| Crystal | Space group | System | Method | Remark | Result |
|---|---|---|---|---|---|
| monoclinic Ga1 In1 O4 Zn1 | No. 10 | N_O, Ga and Zn ordered in rows, charge +4, C1 symmetry, local vibrational mode: the 3rd highest of 3 found about its light atoms, mostly of atoms other than the defect's N | HSE06 at r²SCAN's lattice | its lab check passed, but had no case like this; further local modes may be missing | harmonic wavenumber 785 cm-1 |
| α-quartz SiO2 | P3221 | B on Si's site next to interstitial H, charge -1, spin 1/2, about C1 symmetry, nucleus: Si with 4 O at 1.58 to 1.63 Å, 2.37 Å from the atom with the most spin | DD-PBE0 on HSE06 geometries | this charge is never the stable one | net spin on the atom (in its Voronoi cell) -0.001 electrons |